[r2SCAN+D4] H2S5 (C2/c): G = 4 GPa, elastic modulus = 11 GPa
[r2SCAN] Ba4Nb2O9 (P321): G = 34 GPa, elastic modulus = 90 GPa
[r2SCAN] Sr2Ga2O5 (Ima2): G = 58 GPa, elastic modulus = 151 GPa
[r2SCAN] SrMg₂H₆ (P4/mmm): G = 26 GPa, elastic modulus = 65 GPa
[PBEsol] LaNiCd (P6̄2m): G = 28 GPa, elastic modulus = 75 GPa
[r2SCAN] Np₂O₂S (P3̄m1): G = 50 GPa, elastic modulus = 130 GPa
[r2SCAN] Pd₂Au₅ (C2/c): G = 37 GPa, elastic modulus = 104 GPa
[r2SCAN+rVV10] MgHgCd₂Se₄ (I4̄2m): G = 15 GPa, elastic modulus = 40 GPa
[r2SCAN+rVV10] In₄Ge₃O₁₂ (P1̄): G = 64 GPa, elastic modulus = 171 GPa
[r2SCAN] Co3CdN (Pm-3m): G = 96 GPa, elastic modulus = 249 GPa
[r2SCAN] Hg2SnSe4 (I-4): G = 15 GPa, elastic modulus = 38 GPa
[r2SCAN+D4] ScSbTe₃ (Pnma): G = 14 GPa, elastic modulus = 36 GPa
[r2SCAN+rVV10] Ga2Te2Se (Imm2): G = 20 GPa, elastic modulus = 49 GPa
[r2SCAN] Ba₁₀Gd₃Y₂Cu₁₅O₃₅ (Pmmm): G = 65 GPa, elastic modulus = 167 GPa
[r2SCAN] LaHfRh (P4/nmm): G = 20 GPa, elastic modulus = 55 GPa
[r2SCAN] Y3Ni6Zn5 (Immm): G = 40 GPa, elastic modulus = 107 GPa